formula	space group	case	functional	remark	result
zinc-blende-type AlN alloyed with Zn and W at cation fractions of 6.25% and 2.08%, respectively	-	0 GPa, Al44Zn3WN48 quasirandom supercell, single configuration	r2SCAN	not checked against measurements	lattice constant a 4.393 Å
interstitial Mo in amorphous Ru70Ta30	-	relaxation started from the biggest holes in the network, averaged over sites	r2SCAN	not checked against measurements; a learned potential made the glass; a lower path may be missing	dissolution energy at the saddle point of the lowest-barrier hop, relative to bulk Mo 2.26 eV
PdF2	Pbca	-	rev-vdW-DF2	open d shells are described poorly without a U	nearest-neighbor F-F distance 2.818 Å; minimum F-Pd distance 2.156 Å
gas-phase dissociation MnMe(CO)2 → Mn(CO)2 + CH3	-	-	ωB97M-V//ωB97X-D3(BJ)	not checked against measurements	dissociation energy at 0 K 2.45 eV
gas-phase dissociation Hf(NH2)(NMe2)3⁺ → Hf(NH2)(NMe2)2⁺ + NMe2	-	-	ωB97M-V//ωB97X-D3(BJ)	not checked against measurements	fragmentation energy at 0 K 2.51 eV
cubic SrTiO3	-	chlorine incorporated on the oxygen sublattice (ClO)	DD-RSH-CAM + a hydrogenic model with r2SCAN's band mass	this method missed its lab check	transition level ε(1+/0) measured from the VBM 4.27 eV; transition level ε(1+/0) measured down from the CBM 0.00 eV
Cu(100), with half a layer of Cl in fourfold hollows (c(2×2))	-	reaction Cl* + BuSH → SBu* + HCl (BuSH = butanethiol), at a gas pressure of 10 Pa, in a 1.01 nm² simulation cell	transition-state theory on optB88-vdW//r2SCAN+rVV10	not checked against measurements	Arrhenius activation energy for desorption of the gaseous product at 250 °C 0.25 eV; log10 of the first-order rate constant for desorption of the gaseous product in s⁻¹ at 250 °C 11.8
amorphous In-Zn mixed oxide with a molar In-to-Zn ratio of 1:1	-	O atom (bonded to 3 In and 1 Zn; 2.83 Å from the defect) at an O vacancy (charge +2; the missing O was bonded to 2 In and 2 Zn; nearest metals Zn at 2.3 Å, In at 2.5 Å, In at 2.7 Å, Zn at 3.1 Å and Zn at 3.2 Å)	r2SCAN	such values missed their lab check; a learned potential made the glass	C_Q(¹⁷O) 2.27 MHz; EFG asymmetry parameter η 0.80